Simulation summary

Task: estimate the rev-vdW-DF2 result for the surface reaction CH₂C(N)CHO* + O* ⟶ CH₂C(N)CO* + OH* on the Cu(111) slab.
Answer: C-H distance in the transition state (breaking bond) 1.43 Å, H-O distance in the transition state (forming bond) 1.17 Å, magnitude of the transition state's imaginary frequency (rigid slab) 1080 cm-1, net Bader charge on the adsorbate in the transition state -1.49 e and zero-point correction to the forward barrier -0.25 eV